{"compound": "barium fluoride (111) [Fm-3m] covered by vanadium dihydride (111) [Fm-3m]", "method": "r2SCAN+rVV10", "remark": "this method failed a lab check: work of separation", "work per unit area to separate the interface into two free surfaces [J/m²]": 0.35}
{"compound": "tantalum pentoxide (100) [C2/c] on top of aluminum nitride (11-20) [P6_3mc]", "method": "r2SCAN+rVV10 with HSE06 band edges", "barrier height for holes going from Ta2O5 to AlN [eV]": -0.64, "barrier height for electrons going from AlN to Ta2O5 [eV]": -1.60}